DFT results

| compound | symmetry | system | theory | remark | result |
|---|---|---|---|---|---|
| gas-phase dissociation InMe(OH)2⁺ → InMe(OH) + OH⁺ | - | - | ωB97M-V//ωB97X-D3(BJ) | not checked against measurements | 0 K dissociation energy 7.18 eV |
| C2H2(ad) → 2 CH(ad) on Rh(111) (CO precoverage: 6.0 nm⁻²) | - | slab cell with a surface area of 1.01 nm² | rev-vdW-DF2 | not checked against measurements | reaction energy E_rxn, non-interacting separate adsorbates -0.35 eV |
| Zr5CuSb3 | P63/mcm | r2SCAN-optimized geometry | r²SCAN with spin–orbit coupling + Boltzmann transport with a constant relaxation time | the same calculation in r2SCAN missed its lab check on Hall coefficients for a constant mean free path; so anisotropic that a polycrystal's value can lie far from the mean | ordinary RH at 295 K (H ∥ a, low-field limit, negative if electron-like) 4.60 ×10⁻¹⁰ m³/C; low-field ordinary Hall coefficient RH at 295 K for B ∥ c -14.2 ×10⁻¹⁰ m³/C; low-field ordinary Hall constant at 295 K, averaged over field directions (positive if hole-like) -1.66 ×10⁻¹⁰ m³/C |
| a-SiO2 with a surface OH coverage of 4.1 per nm² | - | bis(ethylcyclopentadienyl)ruthenium adsorbed on a full inhibitor layer of bis(dimethylamino)dimethylsilane (bound by SiMe2(NMe2)2 + H* → SiC4H12N* + C2H7N; 2.1 per nm²), less one molecule per cell,, supercell area 1.45 nm², p_gas = 10 Pa | transition-state theory on r²SCAN+rVV10 | not checked against measurements; one patch of a glass that a learned potential made; the reference layer relaxed to a lower form; the slab has a lower form; with estimated vibrations | log10 of the fractional coverage of physisorbed or chemisorbed intact molecules in equilibrium with the gas at 250 °C, not counting reactions -5.8 |
| diamond cubic elemental silicon | - | N-vacancy pair (N_Si–V_Si), overall spin moment 0 μB when the defect charge is +1, 1 μB when it is 0 | HISS | such values missed their lab check | energy released on relaxing charge state +1 from the equilibrium geometry of charge state 0 to its own 0.20 eV; dimensionless Huang–Rhys coupling constant S for the defect relaxing in charge state +1 from its charge 0 geometry 15; ħω_eff, charge state q = +1, along the +1/0 configuration coordinate 13 meV; energy released on relaxing charge state 0 from the equilibrium geometry of charge state +1 to its own 0.15 eV; dimensionless Huang–Rhys coupling constant S for the defect relaxing in charge state 0 from its charge +1 geometry 10; ħω_eff, charge state q = 0, along the +1/0 configuration coordinate 15 meV |
| amorphous InGaZnO4 | - | O atom (neighbours Ga at 1.87 Å (which has 4 O), Zn at 1.89 Å (4 O), Zn at 1.96 Å (4 O); 2.54 Å from the defect) at an O vacancy (charge 0; the missing O was bonded to 1 In and 3 Zn; nearest metals In at 1.6 Å, Zn at 1.8 Å, Zn at 2.2 Å, Zn at 2.6 Å and In at 3.2 Å) | r²SCAN with a full core hole | such values missed their lab check; a learned potential made the glass | chemical shift of the O K absorption edge onset vs. the same atom with the defect absent 0.22 eV; O K-edge NEXAFS centroid shift referenced to the same atom without the defect 0.16 eV |
| monoclinic hafnium dioxide | P21/c | C-Mg pair (C_O–Mg_Hf), charge 0, at a 3-fold site of O, C1 symmetry, local vibrational mode: the only one, mainly a stretch of O-C | r²SCAN | - | fraction of the mode's kinetic energy localized on the defect's C atom 0.61; modal KE fraction (O neighbour, 1.33 Å from defect C) 0.39 |
| fluorinated α-Al2O3(0001), with 15.3 F per nm² | - | reaction Al(acac)* + 2 F* → Al vacancy + AlF2(acac)(g) at a top Al atom (originally bonded to 3 O and 3 F), 1.37 nm² cell | rev-vdW-DF2//r²SCAN+rVV10 | not checked against measurements | energy to desorb the etch product 1.35 eV |
| the gas-phase dissociative ionization e⁻ + SnCl3(NSi2H6) → SnCl2(NSi2H6) + Cl⁺ + 2 e⁻ | - | - | PBE0-D3(BJ)//ωB97X-D3(BJ) | not checked against measurements | thermochemical threshold at 0 K 16.54 eV |
| interstitial O near the interface of HfO2/SiO2 on Si(001) | - | upper (001) Si/SiO2 face, interface 1, 0.6 Å into Si, bonded to 2 Si (charge 0) or 2 Si (charge -2) | HSE06 | one site in one model; one charge is only metastable; not converged with the cell's size; this method missed its lab check; includes rebonding | ε_vert(-1→0) − EV(Si) 0.72 eV; E_relax after vertical transition (-1 → 0) 3.66 eV; mass-weighted displacement ΔQ between charge states 0 and -1 11.4 amu^½ Å |
| Mo | Im-3m | free-standing 4.01 nm thick (110) film, 18 atomic layers | PBEsol on rescaled r²SCAN geometries | not checked against measurements | formation energy per atom relative to the parent bulk crystal at 0 K 0.151 eV atom⁻¹; (E − E_bulk)/A at 0 K (A the nominal surface area) 3.15 J m-2 |
| gaseous BOCl2 | - | name: dichlorooxoboron | CCSD(T)//ωB97X-D3(BJ) | not checked against measurements | adiabatic ionization energy (rearranged cation) 10.59 eV; EA (vertical) 3.63 eV; AEA 4.20 eV; vertical detachment energy of the anion 4.79 eV |